DFT results

Crystal	Space group	Case	Functional	Result	observed
B2 CoFe	Pm-3m	Pt substituting for Fe, 1 in 16	SevenNet-0 (machine-learned potential)	substitutional energy 0.46 eV	-
hexagonal La2O3	P-3m1	(0001) surface, 6.2 Å film	GGA-PBE	electron affinity (EA) 1.77 eV	La2O3 (P-3m1): electron affinity = 1.9 eV